Calculated properties

| formula | system | method | remark | result |
|---|---|---|---|---|
| bare TiN(100) surface | reaction Y(MeCp)3 → C18H20Y* + H* (by C-H scission, on the surface's metal atoms; Y(MeCp)3 = tris(methylcyclopentadienyl)yttrium) at a full inhibitor layer of butanethiol (bound by BuSH → C4H9S* + ½ H2; 5.6 per nm²), 1.78 nm² periodic slab model | r2SCAN+rVV10 | not checked against measurements; from a constrained structure, not a true saddle; the inhibitors move aside, over an unknown barrier; the reference layer relaxed to a lower form | ΔETS (vs. separated reactants) 4.97 eV; change in transition-state energy on inhibition, inhibited minus uninhibited, most favourable site on each surface 5.04 eV |
| clean (110) surface of tungsten | MoCl5 adsorbed on a full inhibitor layer of (dimethylamino)dimethyl(3,3,3-trifluoropropyl)silane (bound by SiMe2(C2H4CF3)(NMe2) → SiC6H13NF3* + CH3*; 1.3 per nm²), less one molecule per cell,, in-plane cell area 1.48 nm², pressure of the gas 10 Pa | transition-state theory on rev-vdW-DF2//r2SCAN+rVV10 | not checked against measurements; with estimated vibrations | log10 of the equilibrium fractional coverage by the intact molecule at 400 °C, ignoring reactions 0.0 |
| amorphous HfO₂ surface with an OH density of 6.7 nm⁻² | reaction O-H* + ZnEt2 → O-ZnEt* + C2H6 (ZnEt2 = diethylzinc), in-plane cell area 1.19 nm², pressure of the gas 10 Pa | transition-state theory on r2SCAN+rVV10 | this method missed its lab check on sticking probabilities; one patch of a glass that a learned potential made | base-10 logarithm of the per-site net rate in s⁻¹ at 150 °C, assuming no competing reactions 4.2; base-10 logarithm of the per-site net rate in s⁻¹ at 250 °C, assuming no competing reactions 3.5; base-10 logarithm of the per-site net rate in s⁻¹ at 350 °C, assuming no competing reactions 2.8; base-10 logarithm of the per-site net rate in s⁻¹ at 450 °C, assuming no competing reactions 2.3 |
| clean (0001) surface of ruthenium | reaction HfCl4 → HfCl3* + Cl* at a full inhibitor layer of 3-hexyne (bound by hexyne → C6H9* + ½ H2; 3.2 per nm²), less one molecule per cell,, in-plane cell area 1.57 nm², pressure of the gas 10 Pa | transition-state theory on optB88-vdW//r2SCAN+rVV10 | not checked against measurements; from a constrained structure, not a true saddle; the top may be a constrained point on the way into the layer; with estimated vibrations | Ea(from adsorbed state, 250 °C) in the Arrhenius rate law 0.33 eV; lg(rf / s⁻¹) per site, reverse reaction excluded, T = 250 °C 0.7 |